First-principles data

Calculations on the (010) face of Fe6GeMn (space group Cmmm, no. 65) with r2SCAN yield a specific surface energy of 2.29 J m-2. With strained cells' stresses (r2SCAN+D4), we obtain for As2Te2Se (space group R-3m) (temperature: 900, bands: hse06, carriers: holes, doping: 19) a longitudinal elastic constant supplied to AMSET of 62 GPa. With r2SCAN, we obtain for the (010) surface of MnNi5 (space group Cmmm) a specific surface energy of 2.54 J m-2. Calculations on LiBaP (space group P63/mmc) with r2SCAN yield a magnetic moment per atom of 0.00 μ_B/atom.